Computed values

We ran r2SCAN meta-GGA on the Mn-P pair (Mn on Cu's site and P on Cu's site) in Cu (Fm-3m) (108-site supercell, 3.59 Å apart, on lattice sites 3.57 Å apart, sharing 4 host neighbours) (remark: this method missed its lab check on indium's pairs in Cu and Ag) and found that its binding energy E$_{b}$ (positive values indicate an attractive interaction) is -0.034 eV. When randomly placed Ti atoms on Al sites in NiAl (Pm-3m) (11.8 per 100 lattice sites, or 24% of the Al sites) is calculated with DFT (PBEsol), the typical Ti–Ti nearest-neighbor distance is 2.97 Å, the typical nearest-neighbor distance from Ti to Al is 2.86 Å, the typical nearest-neighbor distance from Ti to Ni is 2.48 Å, the typical Al–Al nearest-neighbor distance is 2.86 Å, the typical nearest-neighbor distance from Al to Ni is 2.49 Å and the typical Ni–Ni nearest-neighbor distance is 2.85 Å. We ran HSE06-D3(BJ)//r2SCAN+rVV10 with a ωB97M-V cluster correction on the reaction N-TaCl4* + N2H4 → N-TaCl3(NHNH2)* + HCl (co-reactant's ligand exchange; following N-H* + TaCl5 → N-TaCl4* + HCl; the grafted Ta is bonded to one N of the surface; one surface proton has also moved) on (0001)-oriented beta-Si$_{3}$N$_{4}$ with surface concentrations of 6.0 NH$_{2}$/nm2 and 6.0 NH/nm2 (cell area 1.50 nm²) (remark: not checked against measurements) and found that its pre-reaction adsorption energy (negative = energetically favorable) is -0.99 eV. When the aqueous cleavage of the Si-O bond of Si(CH3)3-OH (a cluster model of a low-k organosilicate) by acid hydrolysis with H3O⁺ (3 further explicit waters, etchant at 1 mol/L, direct path with no adduct) is calculated with B3LYP-D4/C-PCM (remark: this method missed its lab check; a lower path may exist; probably too high, as the hydronium must stay beside the bond), the free energy rise between the two structures that determine the ωB97M-V barrier (25 °C) is 74.0 kJ mol⁻¹. We ran transition-state theory on r2SCAN+rVV10 with rev-vdW-DF2's prefactor on one indium atom adsorbed on the bare (001) face of β-phase Mo$_{2}$N (remark: this method missed its lab check on barriers; the slab's magnetism may be an artefact) and found that its hop frequency per pathway in the easiest direction at 25 °C is 550 s⁻¹, its hop frequency per pathway in the easiest direction at 100 °C is 51000 s⁻¹, its hop frequency per pathway in the easiest direction at 250 °C is 9e+06 s⁻¹ and its hop frequency per pathway in the easiest direction at 400 °C is 1.6e+08 s⁻¹. When a defect pair of N replacing O and Al replacing Y in cubic yttrium oxide (lowest formation energy configuration for each q) is calculated with HSE06 hybrid DFT (remark: not checked against measurements), the defect relaxation volume in charge state -1 at E$_{F}$ = E$_{VBM}$ is -9.6 Å^3, the relaxation volume for q = -1, E$_{F}$ at the CBM is -14.3 Å^3, the minimum dE_f/dε over defect orientations for biaxial tensile strain in the (001) plane, q = -1, E$_{F}$ at the VBM is 57 meV/%, the upper bound over defect orientations of the formation energy change per unit tensile biaxial strain in the (001) plane, charge -1, Fermi level at VBM is 109 meV/%, the minimum ∂E$_{form}$/∂ε over orientations, uniaxial tension along [110] with lateral relaxation, charge state -1, Fermi level at E$_{v}$ is 2 meV/% and the maximum strain derivative of the defect formation energy over orientations, uniaxial tension along [110], charge state -1, Fermi level at the VBM is 48 meV/%. We ran r2SCAN+rVV10 on a single platinum adatom on Pt(111) under a 1.5% biaxial tensile strain (remark: not checked against measurements; the slab's magnetism may be an artefact) and found that its activation energy for adatom hopping along the easiest direction is 0.422 eV. When an O atom (bonded to 1 In and 2 Ga; 2.44 Å from the defect) at an O vacancy (charge +2; the missing O was bonded to 1 In, 1 Ga and 1 Zn; nearest metals Zn at 1.8 Å, In at 2.3 Å, Ga at 2.5 Å, Ga at 3.5 Å and In at 4.0 Å) in amorphous InGaZnO4 of low density (5.24 g/cm³) is calculated with r2SCAN meta-GGA (remark: not checked against measurements; a learned potential made the glass; includes a lasting rearrangement of the glass; without the cell's charged background, about 0.2 eV higher per unit of positive charge; with the core hole its sign may differ), the O 1s binding energy shift in the initial-state approximation, relative to the O mean in the pristine film is 0.94 eV and the initial-state contribution to the O 1s binding energy shift, referenced to the same atom with no defect present is 0.89 eV. When the reaction Rh(cyclo[CCH2CH2CHCHCH2CH2CH])(Cp)* → Rh(Cp)* + cyclo[CCH2CH2CHCHCH2CH2CH]* on Rh(100) is calculated with harmonic transition-state theory on optB88-vdW//rev-vdW-DF2 (remark: the same calculation in rev-vdW-DF2 missed its lab check on barriers; an adsorbate's ring lies on the surface, and has nearly left its metal; the barrier may be too low, as DFT didn't follow the whole path; the barrier may be far too high, as the path may not begin at the reactant's lowest pose), the log10 of the forward rate constant in s⁻¹ at 200 °C is 4.1, the log10 of the forward rate constant in s⁻¹ at 300 °C is 5.8 and the log10 of the forward rate constant in s⁻¹ at 400 °C is 6.9. We ran rev-vdW-DF2//r2SCAN+rVV10 on the reaction SiH2Cl* → SiHCl* + H* (decomposition of an adsorbed fragment; the group's H moves to a surface Si atom that is three or more bonds from its site, and its Si atom bonds to a surface Si atom that is two bonds from its site) at the two atoms of one dimer (Si-SiH2Cl and Si-Cl) on otherwise bare Si(001)-(2×1) with one P atom immediately beneath the site (2.36 nm² supercell) (remark: not checked against measurements; a bare dimer is flat rather than buckled in some state; its electronic state is in doubt; the reference surface relaxed to a lower form) and found that its E$_{rxn}$ is -0.11 eV. When the etch step Cl2(g) → Cl (held as an anion, near the surface but with no covalent bond to it) + Cl (on the site's own Ge and its neighbour Si), with the surface's Ge-Si (the named bond) parted (the first reaction of Cl2 near the Ge-Si dimer bond of (*Si)2(*SiCl)GeCl) on Si0.5Ge0.5(100)-(2×1), with one Cl on each dimer atom (near the site: one Si atom starts bonded to Cl at 2.04, Ge at 2.38, Ge at 2.39, Ge at 2.46 Å, 1.22 nm² cell) is calculated with HSE06-D3(BJ)//r2SCAN+rVV10 with a ωB97M-V cluster correction (remark: r2SCAN+rVV10 missed its lab check on barriers; another bond may react more easily; one random arrangement of the alloy), the intrinsic barrier from the adsorbed state is 0.90 eV, the ΔE$_{TS}$ (relative to the separated reactants) is 0.73 eV, the reverse activation energy is 0.50 eV and the maximum energy climb along the reaction path, from any state to a later one is 0.90 eV. We ran DD-RSH-CAM on Nb replacing Pb in rock-salt lead selenide (remark: a less sure level; a charge may not be stable; this method missed its lab check on levels) and found that its no-phonon line energy for electron trapping by the defect in charge state +3 is 0.27 eV, its lattice reorganization energy λ (e⁻ capture, initial q = +3) is 0.19 eV, its average phonon energy ⟨ħω⟩ for electron trapping at a defect of charge +3 is 19 meV, its lower bound on the Huang–Rhys factor S for electron capture in charge state +3 is 10.3 and its classical electron capture barrier for charge state +3 is 0.01 eV. We ran TASK on r2SCAN geometries on anatase TiO$_{2}$ (I41/amd) with Ta at 6.25% of the Ti positions and a dopant density of 1.8 × 10²¹ /cm³ (periodic charge-neutral doping, pristine r2SCAN lattice constants, SOC not included) (remark: not checked against measurements) and found that its free-electron count per dopant is 1. When a surface Mo atom (bonded to 10 Mo, and to 2 C of the adsorbate; 0.1 Å above the adsorbate-free surface's top heavy atom) beside intact adsorbed dicobalt hexacarbonyl tert-butylacetylene on bare Mo(110) slab (surface concentration Γ = 0.65 nm⁻²) is calculated with PBEsol ΔSCF on r2SCAN+rVV10 geometries (remark: its lab check passed, but had no case like this; partly dissociated, with a bond stretched by over 18%), the Mo 3d5/2 BE (vs. E$_{F}$, one-point calibration to experiment) is 227.71 eV and the Mo 3d5/2 core-level shift with respect to the substrate line is -0.19 eV. When niobium impurity at the CSL Σ3 (112)[1-10] symmetric tilt boundary in face-centred cubic iridium (solute concentration at the boundary of 1 atom/0.72 nm²) is calculated with DFT (PBEsol) (remark: the same calculation in r2SCAN missed its lab check), the energy change on moving the solute from a substitutional site in bulk Ir to the most stable segregation site is 0.13 eV. We ran r2SCAN meta-GGA on an O atom (bonded to 4 Zn at 1.94 to 2.02 Å) in amorphous GaZnO_x (Ga/Zn = 1/5) (defect-free, melt-quenched sample 3) (remark: such values missed their lab check; a learned potential made the glass) and found that its oxygen-17 quadrupolar coupling C_Q is -1.30 MHz and its EFG asymmetry parameter η is 0.61.